[r2SCAN+rVV10] I-4 Zr3Te(100) on P4/nmm AgLaOS(001) (remark: this method failed a lab check: work of separation): ideal work of separation (W_sep) = 2.72 J m⁻²
[r2SCAN+rVV10] hexagonal AuSn (10-10) on a monoclinic La2Si2O7 (001) substrate (remark: this method failed a lab check: work of separation): ideal work of separation (W_sep) = 0.71 J m⁻²
[r2SCAN+rVV10] P63/mmc V2AlC(0001) on I4/mmm TiGa3(101): ideal work of separation (W_sep) = 4.21 J m⁻², shortest distance across the interface = 2.42 Å, junction contact potential = 0.42 eV
[r2SCAN+rVV10] hexagonal NbN (10-10) on a cubic FeSi (100) substrate (remark: this method failed a lab check: work of separation): ideal work of separation (W_sep) = 2.59 J m⁻²
[r2SCAN+rVV10] tetragonal AlInAs2 (100) [zincblende (110)] on a tetragonal La2O2Te (103) substrate: ideal work of separation (W_sep) = 0.79 J m⁻², shortest distance across the interface = 1.80 Å, interfacial dipole shift = 1.51 eV
[r2SCAN+rVV10] cubic LuS (100) on a rhombohedral GeSb2Te4 (0001) substrate (remark: this method failed a lab check: work of separation): ideal work of separation (W_sep) = 0.85 J m⁻²
[r2SCAN+rVV10] cubic ScPt3 (100) on a thortveitite-type In2Si2O7 (110) substrate (remark: this method failed a lab check: work of separation): ideal work of separation (W_sep) = 2.36 J m⁻²
[r2SCAN+rVV10] P63/mmc PtSb(10-10) on Pnma GeS(100) (remark: this method failed a lab check: work of separation): ideal work of separation (W_sep) = 0.42 J m⁻²
[r2SCAN+rVV10] tetragonal CdSnAs2 (110) on a cubic CdS (110) substrate: ideal work of adhesion = 1.16 J m⁻², minimum film–substrate interatomic distance = 2.53 Å, potential step due to the interface dipole = -0.26 eV
[r2SCAN+rVV10] tetragonal ZrSiSe (001) on a rosiaite-type PbSb2O6 (10-12) substrate (remark: this method failed a lab check: work of separation): ideal work of separation (W_sep) = 0.80 J m⁻²
[r2SCAN+rVV10] palmierite-type Sr3V2O8 (0001) on a rhombohedral Sb2Te3 (0001) substrate: ideal work of separation (W_sep) = 0.29 J m⁻², shortest distance across the interface = 3.37 Å, interfacial dipole shift = -0.56 eV
[r2SCAN+rVV10] TiN(001) on TaN-ended TaN(10−11) (tungsten carbide structure): separation work = 2.21 J m⁻², adhesion work (no more than twice the surface energy of the metal) = 2.21 J m⁻², angle of contact = 76 degrees, separation between the metal and substrate slabs = 2.18 Å
[r2SCAN+rVV10] cubic TaIr3 (100) on a tetragonal Ba2ZrO4 (001) substrate (remark: this method failed a lab check: work of separation): ideal work of separation (W_sep) = 1.56 J m⁻²
[r2SCAN+rVV10] tetragonal WSi2 (110) on a tetragonal MgSiAs2 (100) substrate (remark: this method failed a lab check: work of separation): ideal work of separation (W_sep) = 1.78 J m⁻²
[r2SCAN+rVV10] RuAl (110) on a SrO (001) substrate (remark: this method failed a lab check: a work of adhesion's change between two substrates): separation work = 1.17 J m⁻², adhesion work (no more than twice the surface energy of the metal) = 1.17 J m⁻², angle of contact = 125 degrees
[r2SCAN+rVV10] TiAl (101) on a ZnF2 (110) substrate (remark: this method failed its lab check): separation work = 1.17 J m⁻², adhesion work (no more than twice the surface energy of the metal) = 1.17 J m⁻², angle of contact = 115 degrees
[r2SCAN+rVV10] orthorhombic Sr3As4 (110) on a tetragonal Pb2ZrTiO6 (110) [perovskite (100)] substrate: ideal work of separation (W_sep) = 1.06 J m⁻², shortest distance across the interface = 2.55 Å, interfacial dipole shift = 0.25 eV
[r2SCAN+rVV10] rhombohedral Ni3Se2 (10-11) on a cubic PtP2 (100) substrate (remark: this method failed a lab check: work of separation): ideal work of separation (W_sep) = 2.00 J m⁻²
[r2SCAN+rVV10] I41/a NbO2(100) on Pm-3m Na3OCl(110): ideal work of separation (W_sep) = 1.03 J m⁻², shortest distance across the interface = 1.81 Å, interfacial dipole shift = 2.70 eV
[r2SCAN+rVV10] hexagonal AgCoO2 (0001) on a rhombohedral CaPtF6 (01-12) substrate: ideal work of separation (W_sep) = 0.68 J m⁻², shortest distance across the interface = 2.43 Å, interfacial dipole shift = -1.93 eV
[r2SCAN+rVV10] orthorhombic Pd7Se4 (100) on an orthorhombic Ta3N5 (110) substrate (remark: this method failed a lab check: work of separation): ideal work of separation (W_sep) = 1.65 J m⁻²
[r2SCAN+rVV10] Rh (111) on a SrHfO3 (001) substrate (remark: this method failed a lab check: a work of adhesion's change between two substrates): separation work = 1.58 J m⁻², adhesion work (no more than twice the surface energy of the metal) = 1.58 J m⁻², angle of contact = 114 degrees
[r2SCAN+rVV10] perovskite YScO3 (001) on a hexagonal Si3N4 (10-10) substrate: ideal work of separation (W_sep) = 2.19 J m⁻², shortest distance across the interface = 1.68 Å, interfacial dipole shift = -2.70 eV
[r2SCAN+rVV10] rhombohedral Sr3P2O8 (01-12) on an orthorhombic BaSiN2 (010) substrate: ideal work of separation (W_sep) = 0.79 J m⁻², shortest distance across the interface = 2.56 Å, interfacial dipole shift = 0.68 eV